First-principles data

## Co₇Al (#225), uniaxial strain ε = +0.75% along [001]
DFT (PBEsol) results
electronic DOS in a window of about ±0.2 eV centered on the Fermi energy: 1.321 states/eV per atom
degree of spin polarisation around EF: -62.52 %
largest atomic spin magnetic moment: 1.476 Bohr magnetons
energy difference ΔE with respect to the unstrained lattice: 0.285 meV atom⁻¹
uniaxial stress σ (positive in tension): 1.076 GPa

## Nb₂Cu (#140)
r²SCAN+rVV10 results
electronic DOS in a window of about ±0.2 eV centered on the Fermi energy: 0.805 states/eV per atom

## Pd₃Cd (#25)
DFT-LDA results
electronic DOS in a window of about ±0.2 eV centered on the Fermi energy: 0.837 states/eV per atom
⟨vF⟩: 3.271 10⁵ m/s

## Ag₂ZnPbTe₄ (#121), at 3 GPa
HSE06 hybrid DFT results
electronic DOS in a window of about ±0.2 eV centered on the Fermi energy: 0.075 states/eV per atom

## Zr3W2AlC2 (P3m1)
HSE06 hybrid DFT results
electronic DOS in a window of about ±0.2 eV centered on the Fermi energy: 0.566 states/eV per atom

## Pd₄GeSi (#99), in the Ni₄GeSi lattice
DFT (PBEsol) results
electronic DOS in a window of about ±0.2 eV centered on the Fermi energy: 0.120 states/eV per atom
ħω_p (directional average): 3.570 eV
basal-plane Drude plasma energy ħω_p: 3.653 eV
ωp ∥ c: 3.397 eV
mean ρ0 × λ over crystal directions: 29.68 10⁻¹⁶ Ω m²
ρλ perpendicular to the c-axis: 27.15 10⁻¹⁶ Ω m²

## BaSbAs (#38), at 1.5 GPa
HSEsol results
remark: doubtful
electronic DOS in a window of about ±0.2 eV centered on the Fermi energy: 0.235 states/eV per atom

## LuAl₂Si₂ (#164), (0001) in-plane biaxial strain of -0.8%
mBEEF results
electronic DOS in a window of about ±0.2 eV centered on the Fermi energy: 0.282 states/eV per atom
energy difference ΔE with respect to the unstrained lattice: 0.889 meV atom⁻¹
direction-averaged in-plane stress σip (positive for tension): -0.677 GPa

## HfTaNbC₂ (#44), (001) in-plane biaxial strain of +2%
r2SCAN meta-GGA results
electronic DOS in a window of about ±0.2 eV centered on the Fermi energy: 0.316 states/eV per atom
energy difference ΔE with respect to the unstrained lattice: 17.54 meV atom⁻¹
direction-averaged in-plane stress σip (positive for tension): 9.791 GPa

## CoNiGeSi₃ (#160), uniaxial strain ε = -0.8% along [0001]
revTPSS results
electronic DOS in a window of about ±0.2 eV centered on the Fermi energy: 0.204 states/eV per atom

## Sc3Se (Cmcm)
rMS-RPBEl results
electronic DOS in a window of about ±0.2 eV centered on the Fermi energy: 0.987 states/eV per atom

## La₂AsTe (#166), (11-20) in-plane biaxial strain of +0.5%
DFT-LDA results
electronic DOS in a window of about ±0.2 eV centered on the Fermi energy: 0.387 states/eV per atom
⟨vF⟩: 6.276 10⁵ m/s
energy difference ΔE with respect to the unstrained lattice: 0.610 meV atom⁻¹
direction-averaged in-plane stress σip (positive for tension): 0.651 GPa

## FeNiAl₂ (#123), in the FePdAl₂ lattice
DFT (PBEsol) results
electronic DOS in a window of about ±0.2 eV centered on the Fermi energy: 0.608 states/eV per atom
⟨vF⟩: 2.894 10⁵ m/s

## ZrMoSi (#69)
r²SCAN+SOC results
electronic DOS in a window of about ±0.2 eV centered on the Fermi energy: 0.669 states/eV per atom

## CuGeAsTe (#160), in the CuSiAsTe lattice
DFT (PBEsol) results
electronic DOS in a window of about ±0.2 eV centered on the Fermi energy: 0.275 states/eV per atom
⟨vF⟩: 4.760 10⁵ m/s

## HfCu₂Si₂ (#139)
HSE06 hybrid DFT results
electronic DOS in a window of about ±0.2 eV centered on the Fermi energy: 0.181 states/eV per atom